| Crystal | Space group | Case | Functional | Remark | Result |
|---|---|---|---|---|---|
| CaLaCuSe2S | Cmcm | holes | r2SCAN with spin–orbit coupling | - | max. power factor/τ (Seebeck magnitude ≥ 100 μV/K, T = 300 K) 10 ×10¹⁰ W/(m K² s) |
| YAlCO | #186 | - | r2SCAN | signs depend on the cell's orientation | linear electrooptic coefficient r33 (ionic term) 4.55 pm/V; linear electrooptic coefficient r51 (ionic term) -0.66 pm/V; linear electrooptic coefficient r13 (ionic term) 0.07 pm/V |